At the r2SCAN level, a neutral Au-on-Pd antisite defect in rhombohedral AuP8Pd3 [R-3, rhombohedral] (24-site supercell) shows an electronic DOS in a window of about ±0.4 eV centered on the Fermi energy of 0.390 states/eV per atom.
According to rev-vdW-DF2, triclinic As2Pd8Sn [P-1, triclinic] has an electronic DOS in a window of about ±0.4 eV centered on the Fermi energy of 0.415 states/eV per atom.
At the PBEsol level, the neutral Al vacancy (site 1 of 2) in rhombohedral Al2CuNiPt2 [R3m, rhombohedral] (24-site supercell) shows an electronic DOS in a window of about ±0.4 eV centered on the Fermi energy of 0.652 states/eV per atom.
At the BEEF-vdW level, Ta substituting for V (site 3 of 5) in V11Ru [C2/m] (1 in 22) shows an electronic DOS in a window of about ±0.4 eV centered on the Fermi energy of 1.322 states/eV per atom.
According to PBEsol, the neutral Al vacancy (next to 4 Al, 2 Mo, 6 Ni and 2 Ti) in orthorhombic Al4MoNi2Ti [Pmm2, orthorhombic] (32-site supercell) has an electronic DOS in a window of about ±0.4 eV centered on the Fermi energy of 0.679 states/eV per atom.
At the HLE17 level, Hf substituting for Nb in CrTi2NbN4 [P2/m] (1 in 4) shows an electronic DOS in a window of about ±0.4 eV centered on the Fermi energy of 0.521 states/eV per atom, a degree of spin polarisation around E_F of 22.57 %, a total magnetization of the cell of 10.16 Bohr magnetons and a maximum site-projected spin moment of 3.017 Bohr magnetons.
At the OFR2 level, a neutral As-on-P antisite (site 5 of 6) in Nb4AsP3 [Cm] (32-atom cell) shows an electronic DOS in a window of about ±0.4 eV centered on the Fermi energy of 0.279 states/eV per atom.
At the rMS-RPBEl level, hexagonal GeHf4N2P [P-6m2, hexagonal] shows an electronic DOS in a window of about ±0.4 eV centered on the Fermi energy of 0.322 states/eV per atom.
At the HSE06 level, a neutral Zr-on-Pd antisite defect in tetragonal OPdTi2Zr [I4/mcm, tetragonal] (30-site supercell) shows an electronic DOS in a window of about ±0.4 eV centered on the Fermi energy of 0.640 states/eV per atom.
According to r2SCAN+SOC, Cu substituting for Zn (3-fold site) in monoclinic SiY2Zn5 [P21/m, monoclinic] (1 in every 20 substituted) has an electronic DOS in a window of about ±0.4 eV centered on the Fermi energy of 0.351 states/eV per atom.
At the PBEsol level, the neutral Ni vacancy (site 2 of 2) in orthorhombic Ni3O4 [Cmmm, orthorhombic] (28-site supercell) (remark: doubtful) shows an electronic DOS in a window of about ±0.4 eV centered on the Fermi energy of 0.434 states/eV per atom, a total magnetization of the cell of 0.021 Bohr magnetons and a maximum site-projected spin moment of 1.212 Bohr magnetons.
According to MS-B86bl, monoclinic Ge2Si7Sn3 [Cm, monoclinic] (remark: doubtful: the average over energy may be far from the value at the Fermi level itself, and can even change the other way) has an electronic DOS in a window of about ±0.4 eV centered on the Fermi energy of 0.088 states/eV per atom.
According to PBEsol, Co substituting for Ni (site 2 of 4) in Ni9Si2Sb [P4/mmm] (11.1% Co) has an electronic DOS in a window of about ±0.4 eV centered on the Fermi energy of 0.735 states/eV per atom.
According to r2SCAN+D3(BJ), the neutral Pt vacancy (site 1 of 2) in monoclinic ordered Hf0.5Ti0.5PtSe4 [P2/m, monoclinic] (24-site supercell) has an electronic DOS in a window of about ±0.4 eV centered on the Fermi energy of 0.304 states/eV per atom.
According to HSEsol, rhombohedral BiIn4O8Sb3 [R-3m, rhombohedral] (remark: doubtful) has an electronic DOS in a window of about ±0.4 eV centered on the Fermi energy of 0.141 states/eV per atom.
At the MS-PBEl level, monoclinic AlSb2Ti8 [C2/m, monoclinic] shows an electronic DOS in a window of about ±0.4 eV centered on the Fermi energy of 1.016 states/eV per atom.